DFT (r2SCAN) gives Mo10CuAgAl4 [I-42m] an average volume per atom of 15.3 Å³/atom.
DFT (r2SCAN) gives CuIrMnZn [F-43m, cubic] (remark: not the ground state) an average volume per atom of 13.5 Å³/atom.
DFT-PBEsol predicts that Cd2HgS4Sn [I-42m, tetragonal] has an average volume per atom of 26.9 Å³/atom.
DFT (r2SCAN) predicts that AgP3O8 [C2/m] has an average volume per atom of 11.8 Å³/atom.
DFT-PBEsol gives Ag3CoSc4 [P4/mmm, tetragonal] an average volume per atom of 18.1 Å³/atom.
DFT (LDA) predicts that BiInS3 [R3m] has an average volume per atom of 23.0 Å³/atom.
DFT-PBEsol predicts that Pd3Ni5 [P4/mmm] has an average volume per atom of 12.1 Å³/atom.
DFT-PBEsol predicts that Cu6S4Se3TeV2 [Cm, monoclinic] has an average volume per atom of 20.4 Å³/atom.